Simulation summary

Ti3WAl8 (Amm2) by LDA => density of states within about 0.4 eV of the Fermi level 0.534 states/eV per atom
FeB-type TiSi, Sb_Si center, 12.5% Sb doping by PBEsol => density of states within about 0.4 eV of the Fermi level 0.457 states/eV per atom
fluorite-type NiSi₂, neutral Si_Ni center, 24 atoms per supercell by AM05 => density of states within about 0.4 eV of the Fermi level 0.283 states/eV per atom
Ti2SiGe (Pmmm) by PBE => density of states within about 0.4 eV of the Fermi level 0.660 states/eV per atom